DFT results

| formula | system | functional | remark | result |
|---|---|---|---|---|
| amorphous HfO2 with 6.7 OH per nm² | trimethylgallium adsorbed on a full inhibitor layer of aniline (bound by aniline + OH* → C6H6N* + H2O; 4.2 per nm²), less one molecule per cell,, 1.19 nm² cell | transition-state theory on r²SCAN+rVV10 | not checked against measurements; one patch of a glass that a learned potential made; with estimated vibrations | Arrhenius activation energy of molecular desorption at 250 °C 0.58 eV; log10 of the desorption prefactor of the molecularly adsorbed species in s⁻¹ at 250 °C 16.1; log10 k_des (k_des in s⁻¹) for desorption of the intact molecule at 150 °C 9.1; log10 k_des (k_des in s⁻¹) for desorption of the intact molecule at 250 °C 10.5; log10 k_des (k_des in s⁻¹) for desorption of the intact molecule at 350 °C 11.3 |
| amorphous SiO2 with 4.1×10¹⁴ OH/cm² | dicarbonyl(cyclopentadienyl)(ethyl)ruthenium adsorbed on a full inhibitor layer of acetic acid (bound by AcOH + OH* → C2H3O2* + H2O; 3.4 per nm²), less one molecule per cell,, 1.45 nm² supercell | transition-state theory on ωB97M-V//r²SCAN+rVV10 | not checked against measurements; one patch of a glass that a learned potential made; the slab has a lower form; with estimated vibrations | Arrhenius activation energy of molecular desorption at 250 °C 0.69 eV; log10 k_des (k_des in s⁻¹) for desorption of the intact molecule at 150 °C 9.7; log10 k_des (k_des in s⁻¹) for desorption of the intact molecule at 250 °C 11.3; log10 k_des (k_des in s⁻¹) for desorption of the intact molecule at 350 °C 12.4 |
| bare TiN(100) | tricarbonyl(cycloheptatriene)molybdenum adsorbed on a full inhibitor layer of 3-hexyne (bound by hexyne → C6H9* + ½ H2; 2.8 per nm²), 1.78 nm² cell | transition-state theory on r²SCAN+rVV10 | not checked against measurements; with estimated vibrations | Arrhenius activation energy of molecular desorption at 250 °C 0.56 eV; log10 of the desorption prefactor of the molecularly adsorbed species in s⁻¹ at 250 °C 17.9; log10 k_des (k_des in s⁻¹) for desorption of the intact molecule at 150 °C 11.2; log10 k_des (k_des in s⁻¹) for desorption of the intact molecule at 250 °C 12.5 |
| bare tungsten(110) | tris(methylcyclopentadienyl)yttrium adsorbed, 1.13 nm² supercell | transition-state theory on optB88-vdW//r²SCAN+rVV10 | not checked against measurements; crowded by its periodic images; the adsorbed molecule has a nearly broken bond | Arrhenius activation energy of molecular desorption at 250 °C 3.26 eV; log10 k_des (k_des in s⁻¹) for desorption of the intact molecule at 150 °C -18.7; log10 k_des (k_des in s⁻¹) for desorption of the intact molecule at 250 °C -11.2; log10 k_des (k_des in s⁻¹) for desorption of the intact molecule at 350 °C -6.2; log10 k_des (k_des in s⁻¹) for desorption of the intact molecule at 450 °C -2.6 |
| native oxide of molybdenum, modeled as amorphous MoO3 with 4.1 OH per nm² | bis(ethylcyclopentadienyl)ruthenium adsorbed on a full inhibitor layer of pyridine (bound by pyridine → C5H4N* + H*; 2.0 per nm²), 1.46 nm² supercell | transition-state theory on rev-vdW-DF2//r²SCAN+rVV10 | not checked against measurements; a structure isn't fully relaxed; one patch of a glass that a learned potential made; with estimated vibrations | Arrhenius activation energy of molecular desorption at 250 °C 0.85 eV; log10 k_des (k_des in s⁻¹) for desorption of the intact molecule at 150 °C 8.1; log10 k_des (k_des in s⁻¹) for desorption of the intact molecule at 250 °C 10.0; log10 k_des (k_des in s⁻¹) for desorption of the intact molecule at 350 °C 11.3 |
| a-Si2N2O (NH2: 1.7 nm⁻², OH: 3.4 nm⁻², NH: 3.4 nm⁻²) | bis(ethylcyclopentadienyl)ruthenium adsorbed on a full inhibitor layer of (dimethylamino)trimethylsilane (bound by SiMe3(NMe2) + H* → SiC3H9* + C2H7N; 2.5 per nm²), less one molecule per cell,, 1.18 nm² supercell | transition-state theory on HSE06-D3(BJ)//r²SCAN+rVV10 | not checked against measurements; one patch of a glass that a learned potential made; the slab has a lower form; with estimated vibrations | Arrhenius activation energy of molecular desorption at 250 °C 0.70 eV; log10 k_des (k_des in s⁻¹) for desorption of the intact molecule at 150 °C 9.9; log10 k_des (k_des in s⁻¹) for desorption of the intact molecule at 250 °C 11.5; log10 k_des (k_des in s⁻¹) for desorption of the intact molecule at 350 °C 12.6 |
| bare ruthenium(0001) | tetrakis(dimethylamido)hafnium adsorbed on a full inhibitor layer of pentanenitrile (bound by BuCN → C5H8N* + ½ H2; 2.5 per nm²), 1.57 nm² supercell | transition-state theory on optB88-vdW//r²SCAN+rVV10 | not checked against measurements; with estimated vibrations | Arrhenius activation energy of molecular desorption at 250 °C 0.89 eV; log10 k_des (k_des in s⁻¹) for desorption of the intact molecule at 150 °C 8.5; log10 k_des (k_des in s⁻¹) for desorption of the intact molecule at 250 °C 10.6; log10 k_des (k_des in s⁻¹) for desorption of the intact molecule at 350 °C 11.9 |